Calculated properties

Sn$_3$Ni$_{27}$Li$_{10}$O$_{40}$ in P1 / r2SCAN+U / cell volume per atom: 9.2 Å^3/atom
In$_2$AuLiTe$_4$ in I$\bar{4}$ / hybrid DFT (HSE06) / calculated direct gap E$_g$^dir: 1.18 eV
VO2 in Pca21 / a test of r2SCAN+U's magnetic order (no splitting calculated) / mean altermagnetic spin-splitting energy calculated with the HSE06 hybrid functional: 0.000 eV
FeMgCl$_4$ in Fdd2 / r2SCAN+U / enthalpy of formation: -1.65 eV/atom